Simulation summary

HSE06 run on Ni2Fe3Sb(PO4)6 (space group R3) finished: largest unsigned sphere-projected magnetic moment among iron sites = 4.07 Bohr magnetons, largest unsigned sphere-projected magnetic moment among nickel sites = 1.77 Bohr magnetons
HSE06 run on CuZn2SeO6 (space group C2/c) finished: largest unsigned sphere-projected magnetic moment among copper sites = 0.76 Bohr magnetons
HSE06 run on FeO(SO4) (space group C2/c) finished: largest unsigned sphere-projected magnetic moment among iron sites = 3.30 Bohr magnetons, largest unsigned sphere-projected magnetic moment among oxygen sites = 0.24 Bohr magnetons
HSE06 run on Na2TlVBr6 (space group P1) finished: largest unsigned sphere-projected magnetic moment among vanadium sites = 1.85 Bohr magnetons